DFT results

crystal & space group & case & functional & Δz of surface O (positive away from the slab center) [Å] \\
\hline
lutetium tantalum oxide LuTaO$_{4}$ & No. 88 & (1 1 2) surface, outermost layer O, subsurface 2 O, O and Lu$_{2}$Ta$_{2}$ & DFT (r2SCAN) & 0.22 \\